DFT results

- Sc3C2 (#12), dilute O impurity: r²SCAN C-site substitutional solution enthalpy of O -7.41 eV, solution energy of O on the C site at saturation -0.56 eV, O_C defect relaxation volume ΔV_rel -5.3 Å3
- Cs2Li2Ge4Ta2O15 (#155): r²SCAN magnetization M 0.0 μB/atom